With r²SCAN, we obtain for Mo2B in P-31m a ρ of 8.590 g/cc, a mean nearest-neighbor separation of 2.152 Å, a lattice parameter along the a axis of 5.328 Å, a lattice constant c of 4.781 Å and an average distance between B and its 6 nearest neighbours of 2.155 Å. Experiment gives Mo2B (tetragonal, I4/mcm) a density of 9.2 g/cm³ (298 K).

Calculations on Au2 Cs1 H6 Rb1 in I$\bar{4}$m2 with r²SCAN yield a ρ of 5.825 g/cc, a mean nearest-neighbor separation of 1.955 Å, a lattice parameter along the a axis of 6.287 Å, a lattice constant c of 8.918 Å, an average distance between Cs and its 12 nearest neighbours of 3.200 Å and an average distance between Rb and its 12 nearest neighbours of 3.200 Å.

With r²SCAN, we obtain for Ti2Mo in Fmmm a ρ of 6.452 g/cc, a mean nearest-neighbor separation of 2.572 Å, a lattice parameter along the a axis of 3.172 Å, a b lattice parameter of 4.820 Å, a lattice constant c of 12.91 Å and an average distance from the Ti site to its 14 nearest neighbors of 2.992 Å.

Calculations on Hf5Al in Cmmm with r²SCAN yield a ρ of 12.12 g/cc, a mean nearest-neighbor separation of 3.071 Å, a lattice parameter along the a axis of 4.378 Å, a b lattice parameter of 13.21 Å, a lattice constant c of 4.355 Å and a mean radius of the first coordination shell around the hafnium site of 3.256 Å.

Calculations on MgGdPtGe2 in I-4m2 with GGA-PBEsol yield a ρ of 9.366 g/cc, a mean nearest-neighbor separation of 2.620 Å, a lattice parameter along the a axis of 4.085 Å, a lattice constant c of 11.09 Å and an average distance from the Gd site to its 16 nearest neighbors of 3.287 Å.

Calculations on Cu2GaBTeSe3 in P1 with HSE yield a ρ of 5.724 g/cc, a mean nearest-neighbor separation of 2.237 Å, a lattice parameter along the a axis of 5.553 Å, a b lattice parameter of 5.616 Å, a lattice constant c of 6.575 Å and a mean nearest-neighbour (NN) separation for selenium of 2.084 Å.

With HSE, we obtain for vacancy-ordered double perovskite rubidium hexabromostannate a ρ of 3.946 g/cc, a mean nearest-neighbor separation of 2.889 Å, a lattice parameter along the a axis of 10.90 Å and an average distance from the Sn site to its 6 nearest neighbors of 2.613 Å. When Rb2SnBr6 (Fm-3m) is measured, a = 10.6 Å (J1_1 (K2PtCl6 type), diffraction).

Calculations on Ge3 Ru4 Zr1 in Im$\bar{3}$m with r²SCAN yield a ρ of 10.29 g/cc, a mean nearest-neighbor separation of 2.654 Å, a lattice parameter along the a axis of 6.129 Å, an average distance between Ge and its 8 nearest neighbours of 2.654 Å and an average distance between Zr and its 8 nearest neighbours of 2.654 Å.

Calculations on Br2 Fe2 O1 S2 Sr2 in I4/mmm with r²SCAN yield a ρ of 4.740 g/cc, a mean nearest-neighbor separation of 2.618 Å, a lattice parameter along the a axis of 4.314 Å, a lattice constant c of 19.83 Å and an average distance from the Br site to its 4 nearest neighbors of 3.049 Å.

Calculations on tin (Sn) in Cmcm with r²SCAN yield a ρ of 5.170 g/cc, a mean nearest-neighbor separation of 2.829 Å, a lattice parameter along the a axis of 4.639 Å, a b lattice parameter of 12.91 Å, a lattice constant c of 15.28 Å and an average distance from the Sn site to its 4 nearest neighbors of 2.848 Å. When Sn (white tin (β, body-centred tetragonal), I41/amd) is measured, the density is 7.3 g/cm³.

With r2SCAN+rVV10, we obtain for Mo1 S8 Ti1 W2 in P3m1 a ρ of 5.789 g/cc, a mean nearest-neighbor separation of 2.409 Å, a lattice parameter along the a axis of 3.206 Å, a lattice constant c of 24.75 Å and an average distance from the S site to its 3 nearest neighbors of 2.410 Å.

With GGA-PBEsol, we obtain for Ca2MgCd3Sb4 in Cm a ρ of 5.535 g/cc, a mean nearest-neighbor separation of 2.923 Å, a lattice parameter along the a axis of 16.98 Å, a b lattice parameter of 4.642 Å, a lattice constant c of 8.015 Å and a conventional unit-cell parameter β of 118.1 deg.